DFT results

Within r²SCAN+rVV10, Ba2PtBiN [P4/mmm] is found to have a plasma frequency of 4.32 eV, a rms Fermi velocity of 8.77 ×10⁵ m/s, a resistivity times mean free path of 23.3 ×10⁻¹⁶ Ω m², a lowest plasma frequency of 0.86 eV, a highest plasma frequency of 7.39 eV and a resistivity times mean free path along best axis of 8.02 ×10⁻¹⁶ Ω m².

Ca3Mn2SbO9 [P-1] was studied in r²SCAN+U, where its formation energy equals -2.53 eV/atom.

Within r²SCAN, tetragonal Au₄Mg₅Zn₄ [I4/m, No. 87] is found to have a states at Fermi level with spin-orbit coupling of 0.26 per eV per atom.

Within r²SCAN, ScAu8Ga2 [P-1] is found to have a field gradient Vzz (Sc) of -1.21 ×10²¹ V/m², a field gradient's asymmetry (Sc) of 0.97, a quadrupole coupling size (Sc) of 6.41 MHz, a highest NQR line (Sc) of 1.23 MHz, a field gradient Vzz (Ga) of 4.48 ×10²¹ V/m² and a field gradient's asymmetry (Ga) of 0.48.